First-principles data

| Formula | Space group | Case | expt. | Theory | Remark | Result |
|---|---|---|---|---|---|---|
| Cd4SeTe3 | Cm | -1.2% biaxial strain in the (100) plane | - | PBE | - | reciprocal of the direction-averaged inverse hole effective mass 0.152 mₑ; ΔE vs. the undeformed cell 2.349 meV atom⁻¹; mean biaxial stress (tension positive) -0.851 GPa |
| InGaAlN3 | #36 | (010) plane strained biaxially by +1% | - | HSE06@PBE | - | calculated minimum direct band gap 2.531 eV |
| HfWN2 | #187 | at 2 gigapascals | - | r2SCAN | - | volume per atom 10.8 A^3/atom |
| BiTe | Fm-3m | +1.5% biaxial strain in the (110) plane | - | PW91 | - | electronic DOS in a window of about ±0.2 eV centered on the Fermi energy 0.842 states/eV per atom |
| Li2PdI6 | I4/mmm | at 1 GPa | - | MACE-MPA-0 (machine-learned potential) | doubtful: it relaxed to a cell whose proportions differ from the given one's by over 8% | volume per atom 34.2 A^3/atom |
| Ti2WMoC4 | #12 | - | - | PET-MAD-S 1.6 (machine-learned potential) | - | VRH shear modulus G 148.7 GPa; Hill-averaged Young's modulus 375.0 GPa; Poisson's ratio (Voigt–Reuss–Hill average) 0.261; longitudinal wave velocity of the polycrystalline aggregate 7.307 km/s; transverse sound velocity vt of the polycrystalline aggregate 4.156 km/s; Debye temperature derived from elastic moduli 634.0 K |
| Cu2InAlTe4 | #82 | - | - | BLYP+D3 | - | formation energy -0.33 eV/atom |
| Ga3Al2N5 | #160 | (0001) plane strained biaxially by +1.5% | - | r2SCAN+rVV10 | - | reciprocal of the direction-averaged inverse hole effective mass 0.572 mₑ |
| Ruddlesden-Popper Sr2ZrO4 | #139 | (001) plane strained biaxially by -3% | - | BLYP | - | volume per atom 15.7 A^3/atom |
| Zr2InB | P63/mmc | on the lattice of Zr2InC | - | PBEsol | - | electronic DOS in a window of about ±0.2 eV centered on the Fermi energy 0.726 states/eV per atom |
| PbO | - | sheet | - | r2SCAN | - | reciprocal of the direction-averaged inverse hole effective mass 1.798 mₑ |
| Sc7InN8 | #10 | - | - | PBE | - | distance from nitrogen to the closest atom in its first coordination shell 2.215 angstrom; distance from nitrogen to the furthest atom in its first coordination sphere 2.344 angstrom |
| B6N5P | #146 | -3.6% (0001) biaxial strain, out-of-plane dimension fixed | - | revPBE | - | calculated energy gap 3.19 eV |
| HfNbN2 | C2/m | - | - | PBEsol | - | calculated energy gap 0.00 eV |
| V6Ni16GeSi6 | Fm-3m | - | - | PBE | - | largest local magnetic moment (spin contribution) 0.980 μB |
| KMgScN2 | #115 | - | - | r2SCAN | - | volume per atom 19.2 A^3/atom |
| Bi2Se3 (bismuth triselenide) | - | 2D sheet | - | PBEsol | - | EA 5.10 eV |
| Cd2PbP2 | #115 | in the unit cell of Mg2PbP2 | - | PET-MAD-S 1.6 (machine-learned potential) | - | VRH shear modulus G 14.83 GPa; Hill-averaged Young's modulus 41.73 GPa; elastic stiffness constant C11 117.5 GPa; elastic stiffness constant C12 58.94 GPa; elastic stiffness constant C13 50.53 GPa; elastic stiffness constant C33 118.5 GPa |
| BaSrMn2O6 | #187 | +2.4% axial strain in the [1-100] direction | - | r2SCAN | not the ground state | effective mass of electrons 0.96 mₑ |
| W2Mo2S5Se3 | - | 2D sheet, in-plane uniaxial ε = +3.6%, ⊥ shortest lattice translation | - | HSE06@PBE | doubtful | EA 3.58 eV |
| Rb2Mg2SbBi | P4mm | - | - | PBE | - | effective mass of electrons 0.09 mₑ |
| Sr2AlTaO6 | P4/mmm | +1.2% shear strain between [001] and [100] | - | PET-OMat-S (machine-learned potential) | - | ΔE vs. the undeformed cell 0.608 meV atom⁻¹; τ_shear 1.314 GPa |
| Ag2IBr | #123 | - | - | r2SCAN | - | formation energy -0.46 eV/atom |
| rhombohedral barium titanium oxide | - | (0001) plane strained biaxially by +3% | unstrained BaTiO3 (trigonal perovskite, R3m): static permittivity 500 (173 to 203 K, approximate, below 100 MHz) | PBE | - | static εr 27.4 |